- amorphous SiO$_2$ with 4.1×10¹⁴ OH/cm², reaction Ru(PhEt)(Et-chd) → Ru(PhEt)* + Et-chd (Ru(PhEt)(Et-chd) = (1-ethyl-1,4-cyclohexadiene)(ethylbenzene)ruthenium) at a full inhibitor layer of (dimethylamino)trimethylsilane (bound by SiMe3(NMe2) + H* → SiC3H9* + C2H7N; 2.8 per nm²), less one molecule per cell,, in-plane cell area 1.45 nm², pressure of the gas 10 Pa: transition-state theory on rev-vdW-DF2//r²SCAN+rVV10 (remark: not checked against measurements; a spectator ligand has slipped on or left its metal; from a constrained structure, not a true saddle; one patch of a glass that a learned potential made; the constraint may raise the top; the slab has a lower form; the true top may be higher; with estimated vibrations) log10 of the site-normalized net reaction rate in s⁻¹ at 150 °C, with competing channels neglected -28.3, log10 of the site-normalized net reaction rate in s⁻¹ at 250 °C, with competing channels neglected -23.3, log10 of the site-normalized net reaction rate in s⁻¹ at 350 °C, with competing channels neglected -19.9
- TiN (100), bare, H2 adsorbed on a full inhibitor layer of iodoethane (bound by EtI → C2H5* + I*; 1.7 per nm²), in-plane cell area 1.78 nm², pressure of the gas 10 Pa: transition-state theory on optB88-vdW//r²SCAN+rVV10 (remark: r2SCAN+rVV10 missed its lab check on layers' densities and losses) log10(θ) at adsorption-desorption equilibrium for the intact molecule, 250 °C, reactions ignored -8.3
- amorphous HfO$_2$ with 6.7×10¹⁴ OH/cm², reaction C6H5FN* + H* → FC6H4NH2 at a full inhibitor layer of FC6H4NH2 (bound by FC6H4NH2 + OH* → C6H5NF* + H2O; 3.3 per nm²), 1.19 nm² of surface per supercell: transition-state theory on optB88-vdW//r²SCAN+rVV10 (remark: r2SCAN+rVV10 missed its lab check on layers' densities and losses; one patch of a glass that a learned potential made; with estimated vibrations) log10 of the forward rate constant in s⁻¹ at 250 °C 3.9
- bare β-Mo2N(001), reaction SiMe3(NMe2) → SiMe3* + NMe2* (SiMe3(NMe2) = (dimethylamino)trimethylsilane), 1.44 nm² of surface per supercell: rev-vdW-DF2//r²SCAN+rVV10 (remark: r2SCAN+rVV10 missed its lab check on barriers; its electronic state is in doubt; r2SCAN+rVV10's magnetism here may be an artefact; the path was followed in a higher electronic state; the slab has a lower form) surface reaction barrier starting from the adsorbed state 0.97 eV, E$_{TS}$ relative to the separated reactants -0.38 eV
- AlN(0001), with NH2 on three in four of the top Al atoms and NH3 on the rest, carrying the product of N-H* + Ru(EtCp)(NC4H4) → N-Ru(EtCp)* + pyrrole, H2 adsorbed, 1.00 nm² of surface per supercell: transition-state theory on optB88-vdW//r²SCAN+rVV10 (remark: not checked against measurements; the polar slab has an unscreened field; the precursor's own reaction is doubtful) activation energy of non-dissociative desorption at 250 °C (Arrhenius) 0.02 eV, log10 of the first-order rate constant for molecular desorption in s⁻¹ at 150 °C 12.3, log10 of the first-order rate constant for molecular desorption in s⁻¹ at 250 °C 12.4, log10 of the first-order rate constant for molecular desorption in s⁻¹ at 350 °C 12.4, log10 of the first-order rate constant for molecular desorption in s⁻¹ at 450 °C 12.4
- clean Ru(0001), reaction Ru(tmm)(CO)3 → Ru(tmm)(CO)2* + CO* (Ru(tmm)(CO)3 = tricarbonyl(trimethylenemethane)ruthenium) at a full inhibitor layer of pinacolborane (bound by HBpin → BC6H12O2* + ½ H2; 2.5 per nm²), less one molecule per cell,, 1.57 nm² of surface per supercell: r²SCAN+rVV10 (remark: not checked against measurements; from a constrained structure, not a true saddle) E$_{TS}$ relative to the separated reactants -4.08 eV, surface reaction barrier starting from the adsorbed state 0.01 eV, transition-state energy difference between the inhibited and uninhibited surfaces (inhibited − uninhibited, each at its best site) -0.14 eV
- amorphous WO3 with 4.1 OH per nm² (a model of tungsten's native oxide), carrying the product of Mo(PhEt)2 → Mo(PhEt)* + PhEt, reaction Mo(PhEt)* + H2 → MoH(PhEt·H)*, 1.46 nm² of surface per supercell: HSE06-D3(BJ)//r²SCAN+rVV10 (remark: not checked against measurements; one patch of a glass that a learned potential made; the precursor's own reaction is doubtful) energy of the adsorbed products relative to the separated reactants 0.20 eV
- β-Si3N4(0001) with 6.0 OH and 6.0 NH per nm², carrying the product of O-H* + Mo(MeCp)(CO)2(NO) → O-Mo(CO)2(NO)* + MeCpH, reaction Mo(CO)2(NO)* + H2 → Mo(CO)(NO)(H2)* + CO, 1.50 nm² of surface per supercell: ωB97M-V//r²SCAN+rVV10 (remark: not checked against measurements; a higher saddle may lie on the way; the precursor's own reaction is doubtful; the saddle may be that of another motion; the slab has a lower form) surface reaction barrier starting from the adsorbed state 1.02 eV, E$_{TS}$ relative to the separated reactants 0.69 eV